Calculations on trigonal RbScHgBr6 (P312, No. 149) with DFT-PBEsol yield a V/N of 36 Å³/atom.